With DFT (PBEsol), we obtain for ordered Sc0.8Al0.2N [Immm, No. 71] ((010) in-plane biaxial strain of +2.4%) an energy relative to the unstrained cell of 16.16 meV/atom and a mean in-plane stress, positive in tension of 9.814 GPa. Calculations on Cd7S6Se [R3m] (-0.5% biaxial strain in the (0001) plane) with Stillinger-Weber (force field) yield an energy relative to the unstrained cell of 0.534 meV/atom and a mean in-plane stress, positive in tension of -0.683 GPa. With MACE-MPA-0 (machine-learned potential), we obtain for NiPtCo2Fe2 [Amm2, No. 38] ((001) in-plane biaxial strain of +1%) an energy relative to the unstrained cell of 0.737 meV/atom and a mean in-plane stress, positive in tension of 0.997 GPa. With MACE-MPA-0 (machine-learned potential), we obtain for Ni2ZnO4 [Fd-3m, No. 227] ((111) in-plane biaxial strain of +3.6%) an energy relative to the unstrained cell of 23.82 meV/atom and a mean in-plane stress, positive in tension of 10.18 GPa. Calculations on tetragonal TiPbO3 ((001) in-plane biaxial strain of +0.8%) with PET-MAD-S 1.6 (machine-learned potential) yield an energy relative to the unstrained cell of 0.802 meV/atom and a mean in-plane stress, positive in tension of 1.191 GPa. Calculations on RuPdGe2 [Pmn21] (-1.5% biaxial strain in the (100) plane) with RPBE yield an energy relative to the unstrained cell of 6.112 meV/atom and a mean in-plane stress, positive in tension of -4.047 GPa. With PET-OMat-S (machine-learned potential), we obtain for AgTi2 [I4/mmm, No. 139] (+1.5% uniaxial strain parallel to [110]) an energy relative to the unstrained cell of 0.903 meV/atom and a uniaxial stress, positive in tension of 1.103 GPa. With PET-OMAD-S (machine-learned potential), we obtain for ZrOS [P213, No. 198] (+2.25% equibiaxial strain in (001), other strain components zero) an energy relative to the unstrained cell of 14.44 meV/atom and a mean in-plane stress, positive in tension of 6.452 GPa. With DFT (PBEsol), we obtain for HfTi3O8 [C222] (+3% biaxial strain in the (010) plane) (remark: doubtful) an energy relative to the unstrained cell of 18.65 meV/atom. With rigid-ion Morse (force field), we obtain for SnTiBa2O6 [P4/mmm, No. 123] ((100) in-plane biaxial strain of -2.4%) an energy relative to the unstrained cell of 13.76 meV/atom and a mean in-plane stress, positive in tension of -7.139 GPa. Calculations on RbH8InN4 [P4/n, No. 85] ((001) in-plane biaxial strain of -1.5%) with DFT (PBEsol) yield an energy relative to the unstrained cell of 0.504 meV/atom and a mean in-plane stress, positive in tension of -0.325 GPa. Calculations on Hf4CN2 [I-4m2] (-2.25% uniaxial strain along [110]) with PET-OMat-S (machine-learned potential) yield an energy relative to the unstrained cell of 7.360 meV/atom and a uniaxial stress, positive in tension of -7.857 GPa. With GFN1-xTB (tight binding), we obtain for Ga6P3As2Sb [Cm, No. 8] ((010) in-plane biaxial strain of +1%) an energy relative to the unstrained cell of 1.866 meV/atom and a mean in-plane stress, positive in tension of 1.237 GPa. With MACE-MPA-0+D3(BJ) (machine-learned potential), we obtain for SnPtS2Se2 [Pm] (-1.2% uniaxial strain along [010]) an energy relative to the unstrained cell of 1.036 meV/atom and a uniaxial stress, positive in tension of -1.271 GPa. Calculations on Ni7Pd2Fe2Mn [Pmm2, No. 25] (+0.8% uniaxial strain parallel to [010]) with SevenNet-l3i5 (machine-learned potential) yield an energy relative to the unstrained cell of 0.320 meV/atom and a uniaxial stress, positive in tension of 1.068 GPa. With PET-MAD-S 1.6 (machine-learned potential), we obtain for TiPbO4 [Cmmm, No. 65] (+2.4% equibiaxial strain in (001), other strain components zero) an energy relative to the unstrained cell of 15.06 meV/atom and a mean in-plane stress, positive in tension of 7.624 GPa. Calculations on MgNb3 [Pm-3n] (-1% biaxial strain in the (001) plane) with PET-OMat-S (machine-learned potential) yield an energy relative to the unstrained cell of 1.231 meV/atom and a mean in-plane stress, positive in tension of -1.091 GPa. Calculations on SiO2 [Ima2, No. 46] (+4.5% shear deformation between [001] and [100]) with Vashishta (force field) yield an energy relative to the unstrained cell of 1.424 meV/atom and a shear stress of 0.590 GPa. Calculations on alpha-Zr [P63/mmc, No. 194] (+2% strain along the [11-20] axis, no transverse cell relaxation) with PET-OMat-S (machine-learned potential) yield an energy relative to the unstrained cell of 3.464 meV/atom and a uniaxial stress, positive in tension of 2.424 GPa. With DFT (PBEsol), we obtain for a 2D slab of GeTe (both in-plane lattice constants changed by +1%) an energy relative to the unstrained cell of 1.491 meV/atom and a mean in-plane stress, positive in tension of 0.641 N/m. With GFN1-xTB (tight binding), we obtain for In3P2As [Imm2, No. 44] (+4.5% strain along the [100] axis, no transverse cell relaxation) an energy relative to the unstrained cell of 15.56 meV/atom and a uniaxial stress, positive in tension of 3.991 GPa. With PET-OMat-S (machine-learned potential), we obtain for TiCrN2 [P4/mmm, No. 123] (-3% uniaxial strain parallel to [001]) an energy relative to the unstrained cell of 13.24 meV/atom and a uniaxial stress, positive in tension of -16.41 GPa. With SevenNet-0 (machine-learned potential), we obtain for WHfLi2O6 [R3, No. 146] (+3% shear deformation between [0001] and [1-100]) an energy relative to the unstrained cell of 2.628 meV/atom and a shear stress of 2.503 GPa. Calculations on polar orthorhombic HfO2 [Pca21, No. 29] (-1.6% uniaxial strain parallel to [010]) with vdW-DF yield an energy relative to the unstrained cell of 2.833 meV/atom and a uniaxial stress, positive in tension of -4.828 GPa.